Calculated properties

Within r2SCAN meta-GGA, O diffusion along the coincidence interface of Ru(0001) with Si-terminated 3C-SiC(111) (matched at 4:3 surface cells, rotated by 30°, SiC strained by 1.4% and 1.4%) (remark: this method missed its lab check; an idealized interface) is found to have an activation energy for diffusion along [21̄1̄0] (including any defect formation energy) of 1.76 eV, an activation energy for diffusion along [011̄0] (including any defect formation energy) of 1.76 eV, a minimum activation energy over directions, referenced to bulk diffusion of 0.62 eV and a Q_gb,min − Q_bulk + E_seg of -2.16 eV. Pd diffusion along the Ir(111)/Ti-terminated TiN(111) coincidence interface (matched at 16:13 surface cells, rotated by 13.9°, TiN strained by 0.8% and 0.8%) was studied in RPBE (remark: the same calculation in r2SCAN missed its lab check; an idealized interface; metastable, as the host can rebuild around the defect), where its activation energy for diffusion along [1̄01] (including any defect formation energy) equals 3.44 eV, its activation energy for diffusion along [12̄1] (including any defect formation energy) equals 3.44 eV, its minimum activation energy over directions, referenced to bulk diffusion equals -0.48 eV and its Q_gb,min − Q_bulk + E_seg equals -0.73 eV.